crystal; space group; system; theory; remark; result
ordered In0.5Al0.5P; P-4m2, tetragonal; Re(In), Δμi = 0 for all elements, relative to the elemental phases; rev-vdW-DF2 with HSE06 band edges; not checked against measurements; "formation energy with Fermi level in mid gap 2.45 eV; most stable charge with Fermi level in mid gap 0.00 e"
a-In-Zn-O (cation ratio In:Zn = 1:1); -; "O atom (bonded to 2 In and 2 Zn; 2.82 Å from the defect) at interstitial H (charge -1; as H on metal; nearest metals Zn at 1.7 Å, Zn at 1.7 Å, Zn at 2.1 Å, In at 3.4 Å and Zn at 3.5 Å)"; r2SCAN meta-GGA; "not checked against measurements; a learned potential made the glass; usually not the lowest form at this charge; includes a lasting rearrangement of the glass; without the cell's charged background, about 0.2 eV higher per unit of positive charge; with the core hole its sign may differ"; "initial-state O 1s binding-energy shift (relative to its element's mean in the defect-free film) 0.09 eV; initial-state O 1s binding-energy shift (relative to the same atom without the defect) 0.18 eV"
pre-reaction complex of the gas-phase ligand exchange Ga(C2H5)(CH3)2 + Zn(C2H5)2 → Ga(C2H5)2(CH3) + Zn(C2H5)(CH3); -; spin-zero state; PBE0-D3(BJ)//ωB97X-D3(BJ); not checked against measurements; enthalpy at 298 K relative to the separated reactants -29.4 kJ/mol
diamond (carbon); -; Cl(C), total spin moment of 3 μB in the 0 charge state and 2 μB in the -1 charge state; HSE06 hybrid DFT; "the spin is unsure; such values missed their lab check"; "emission width at 0 K (electron capture at charge 0) 0.36 eV; emission width at 0 K (hole capture at charge -1) 0.36 eV"
a free-standing (11-20) film of 10 cation layers cut from wurtzite (P63mc) AlN; -; with 4 H2O taken up on each face per 27 Å² cell; r2SCAN+rVV10; "the same calculation in HSE06 missed its lab check; some molecules are loosely bound and turn easily; sensitive to the arrangement of H; the k-mesh can miss a band edge"; ionisation energy (from the bulk band edge, mean of both faces) 5.98 eV
ordered Hf0.5Zr0.5O2; Pc, monoclinic; Y(Zr)-H(i) complex, μ_tot(q = +1) = 1 μB, μ_tot(q = 0) = 0 μB, q = 0 in a metastable atomic configuration; HSE06 hybrid DFT; "the same atoms are lower as another defect; the host itself traps this carrier about as well"; "transition level above valence band (+1/0) 0.51 eV; transition level below conduction band (+1/0) 5.11 eV"
3C-SiC (space group F-43m) with 1.56% of the C atoms replaced by Se (7.6×10²⁰ cm⁻³); -; periodic neutral impurities, r2SCAN lattice of the undoped host, spin-orbit coupling neglected; LAK on r2SCAN geometries; the same calculation in HSE06 missed its lab check; "optical effective mass (undoped host with as many electrons in rigid bands) 0.379 m_e; unscreened plasma energy (undoped host with as many electrons in rigid bands) 2.34 eV"
Al3Ti; I4/mmm; randomly placed Cl atoms on Al sites, D022 structure, 6.2 per 100 lattice sites, or 8% of the Al sites; DFT (PBEsol); -; "typical distance from Cl to the nearest Cl 3.08 Å; typical distance from Cl to the nearest Ti 2.50 Å; typical distance from Cl to the nearest Al 2.72 Å; typical distance from Ti to the nearest Ti 3.74 Å; typical distance from Ti to the nearest Al 2.69 Å; typical distance from Al to the nearest Al 2.68 Å"